Relaxed structures from a DFT study of H2 adsorbed on Ru(0001) precovered with 1.9 Me-amd per nm²

They can include metastable forms and reference structures, such as a clean host or a free molecule. Learned potentials proposed many of the starting structures, and made any amorphous part.

A slab (C12H29N6Ru100), relaxed in rev-vdW-DF2 with the first 50 atoms held:
147
Lattice="13.5531 0 0 -6.7765 11.7373 0 0 0 27.5" pbc="T T F"
Ru 0 1.565 6
Ru 2.711 1.565 6
Ru 5.421 1.565 6
Ru 8.132 1.565 6
Ru 10.842 1.565 6
Ru -1.355 3.912 6
Ru 1.355 3.912 6
Ru 4.066 3.912 6
Ru 6.777 3.912 6
Ru 9.487 3.912 6
Ru -2.711 6.26 6
Ru 0 6.26 6
Ru 2.711 6.26 6
Ru 5.421 6.26 6
Ru 8.132 6.26 6
Ru -4.066 8.607 6
Ru -1.355 8.607 6
Ru 1.355 8.607 6
Ru 4.066 8.607 6
Ru 6.776 8.607 6
Ru -5.421 10.955 6
Ru -2.711 10.955 6
Ru 0 10.955 6
Ru 2.711 10.955 6
Ru 5.421 10.955 6
Ru 1.355 0.782 8.138
Ru 4.066 0.782 8.138
Ru 6.777 0.782 8.138
Ru 9.487 0.782 8.138
Ru 12.198 0.782 8.138
Ru 0 3.13 8.138
Ru 2.711 3.13 8.138
Ru 5.421 3.13 8.138
Ru 8.132 3.13 8.138
Ru 10.843 3.13 8.138
Ru -1.355 5.477 8.138
Ru 1.355 5.477 8.138
Ru 4.066 5.477 8.138
Ru 6.777 5.477 8.138
Ru 9.487 5.477 8.138
Ru -2.711 7.825 8.138
Ru 0 7.825 8.138
Ru 2.711 7.825 8.138
Ru 5.421 7.825 8.138
Ru 8.132 7.825 8.138
Ru -4.066 10.172 8.138
Ru -1.355 10.172 8.138
Ru 1.355 10.172 8.138
Ru 4.066 10.172 8.138
Ru 6.777 10.172 8.138
Ru -0.003 1.566 10.259
Ru 2.708 1.571 10.281
Ru 5.417 1.568 10.273
Ru 8.126 1.567 10.263
Ru 10.843 1.567 10.275
Ru -1.361 3.909 10.281
Ru 1.356 3.91 10.276
Ru 4.061 3.906 10.286
Ru 6.776 3.911 10.272
Ru 9.495 3.912 10.286
Ru -2.714 6.257 10.273
Ru 0.001 6.262 10.281
Ru 2.71 6.263 10.262
Ru 5.417 6.261 10.273
Ru 8.131 6.261 10.272
Ru -4.065 8.606 10.262
Ru -1.355 8.606 10.274
Ru 1.355 8.609 10.274
Ru 4.069 8.609 10.273
Ru 6.772 8.616 10.286
Ru -5.425 10.956 10.276
Ru -2.711 10.952 10.282
Ru -0.004 10.955 10.274
Ru 2.706 10.957 10.282
Ru 5.425 10.953 10.282
Ru 4.067 0.728 12.328
Ru 1.359 0.779 12.326
Ru 6.781 0.757 12.33
Ru 9.471 0.756 12.327
Ru 12.191 0.778 12.328
Ru 0.001 3.14 12.326
Ru 8.108 3.111 12.316
Ru -1.31 5.507 12.328
Ru 1.338 5.503 12.327
Ru 4.058 5.51 12.315
Ru 6.777 5.477 12.301
Ru -2.692 7.842 12.329
Ru 0.011 7.822 12.344
Ru 2.687 7.832 12.33
Ru 8.162 7.815 12.314
Ru -4.035 10.173 12.328
Ru -1.363 10.165 12.344
Ru 1.351 10.18 12.345
Ru 4.014 10.2 12.329
Ru 2.714 3.136 12.407
Ru 5.415 3.129 12.405
Ru 10.834 3.126 12.406
Ru 9.494 5.471 12.406
Ru 5.425 7.832 12.404
Ru 6.781 10.166 12.406
N 5.233 3.146 14.483
N 2.902 3.197 14.482
N 10.692 3.254 14.482
N 9.588 5.307 14.483
N 5.535 7.981 14.482
N 6.744 9.974 14.482
H 0.769 0.168 14.634
H 11.937 1.572 14.629
H 7.286 2.742 14.632
H 0.829 2.924 14.635
H 4.163 6.401 14.632
H 8.926 7.293 14.627
C 4.069 3.247 15.14
C 10.081 4.249 15.141
C 6.203 8.939 15.139
C 11.258 2.161 15.272
C 6.46 3.093 15.275
C 1.672 3.241 15.273
C 9.043 6.408 15.277
C 4.88 6.941 15.274
C -6.156 11.017 15.272
H 10.481 1.466 15.641
H 1.44 4.262 15.63
H -5.155 10.707 15.63
H 6.748 4.088 15.668
H 5.602 6.198 15.662
H 8.046 6.167 15.692
H 6.384 2.38 16.115
H 1.707 2.55 16.134
H 11.857 2.529 16.125
H -3.835 6.703 16.1
H 4.303 7.36 16.117
H 6.782 11.334 16.133
C 4.065 3.432 16.643
C 9.939 4.168 16.646
C 6.358 8.849 16.643
H -0.814 8.139 16.816
H 9.825 3.128 16.974
H 4.988 3.905 16.993
H 3.225 4.063 16.957
H 9.065 4.728 16.996
H 6.337 7.809 16.987
H 7.307 9.29 16.967
H 3.967 2.464 17.163
H 10.828 4.583 17.152
H 5.545 9.389 17.158
H -0.956 7.978 17.537
